orthorhombic HfGeW₂O₁₀ (Pmm2)
functional: rVV10
remark: doubtful: it includes the strain energy of another functional's geometry
ΔE$_{mix}$ vs. Pmma HfWO$_5$ and Pmma GeWO$_5$: -15.04 meV per atom